Crystal & Space group & Case & Theory & Remark & Result \\
\hline
Ca2Ta2O7 & Fd-3m & H substituting for O (next to 4 Ca), 1 in 28 & WC & doubtful & total spin magnetic moment of the cell 0.001 Bohr magnetons; highest spin moment of any atom 0.000 Bohr magnetons \\
(010) Hf$_2$Mo$_3$Ge$_4$ surface & P2$_1$/c & film 10.2 angstroms in thickness & HSE & doubtful: it includes the strain energy of another functional's geometry & surface formation energy 1.87 J m⁻² \\
Co$_5$PtNi$_2$ & Cm & - & PET-OMat-S (machine-learned potential) & - & E$_{form}$ 0.00 eV/atom \\
Li$_4$Mn$_2$Br$_7$Cl & Imm2 & far configuration & PBEsol+U & - & total spin magnetic moment of the cell 20 Bohr magnetons; highest spin moment of any atom 4.611 Bohr magnetons \\
Ti6CoGa2 & P-62m & - & r2SCAN+rVV10 & - & D(E) averaged from about 0.4 eV below to about 0.4 eV above E$_F$ 1.093 states/eV per atom \\
U3Si2C2 & I4/mmm & neutral U vacancy (18-fold site), 35-atom cell & GGA-PBEsol & - & maximum atomic displacement in the host lattice 0.278 Å \\
HfTiZnGa & I-4m2 & neutral Ti-on-Ga antisite defect, supercell size: 32 atoms, reference: pure elements & HSE & doubtful: it includes the strain energy of another functional's geometry & formation energy E$_f$ 1.76 eV \\
Hf$_6$Zn$_4$InPb & I4/mmm & - & r²SCAN & - & E$_{form}$ -0.15 eV/atom \\
V$_2$WSi$_6$ & C222 & - & GGA-PBEsol & without LO-TO splitting & ω$_{max}$(Γ) 450 cm^-1 \\
Nb$_3$Te & Pm-3n & - & GGA-PBEsol & - & D(E) averaged from about 0.4 eV below to about 0.4 eV above E$_F$ 0.507 states/eV per atom \\
bismuth selenobromide & P6$_3$mc & 2D form, 3-layer & MS2 & doubtful & ionization energy 6.62 eV \\
BaMg$_2$SbBi & P3m1 & substitutional P impurity at the Sb site, substituted fraction x = 1/9 & PET-OMat-S (machine-learned potential) & - & ΔE$_{sub}$ -0.14 eV \\
(110) BaY$_2$Ag$_3$ surface & P4/mmm & film 10.5 angstroms in thickness & PET-OMat-S (machine-learned potential) & - & surface formation energy 0.56 J m⁻² \\
CrSnO$_2$ & P6$_3$/mmc & - & PBEsol+DMFT & - & largest local d moment surviving at long times in the paramagnet 2.939 Bohr magnetons; largest instantaneous d-shell magnetic moment 3.076 Bohr magnetons \\
Cu$_2$ZnGa$_2$Se$_4$S & Cm & - & GGA-PBEsol & - & R at 589 nm 32.05 %; optical constant n at 589 nm 3.290; k (589 nm) 0.981; optical constant n at 193 nm 1.979; k (193 nm) 2.245 \\
CaMg$_8$Y$_3$ & P3m1 & substitutional Ti impurity at the Y site (next to 3 Ca, 12 Mg and 1 Y), substituted fraction x = 1/9 & GGA-PBEsol & - & D(E) averaged from about 0.4 eV below to about 0.4 eV above E$_F$ 1.010 states/eV per atom; degree of spin polarisation around E$_F$ 5.51 %; highest spin moment of any atom 1.836 Bohr magnetons \\